| Crystal | Case | Theory | Remark | Thermodynamic transition level ε(+1/-1) relative to the valence band maximum of amorphous La<sub>2</sub>O<sub>3</sub> [eV] | Conduction band minimum of amorphous La<sub>2</sub>O<sub>3</sub> minus the (+1/-1) charge transition level [eV] | Thermodynamic transition level ε(+1/-1) relative to the valence band maximum of amorphous SiO<sub>2</sub> [eV] | Conduction band minimum of amorphous SiO<sub>2</sub> minus the (+1/-1) charge transition level [eV] |
|---|---|---|---|---|---|---|---|
| hydrogen interstitial near the heterointerface of an amorphous La<sub>2</sub>O<sub>3</sub> film on amorphous SiO<sub>2</sub> | z = 5.5 Å into a-La<sub>2</sub>O<sub>3</sub> (z = 0 at interface 1), bonding neighbors: q = +2, 1 La + 1 O, and q = -1, 4 La | hybrid DFT (HSE06) | one site in one model; includes a wider rearrangement of the stack; not converged with the cell's size; its depth differs with its charge; this method missed its lab check | 3.31 | 1.41 | 5.46 | 2.01 |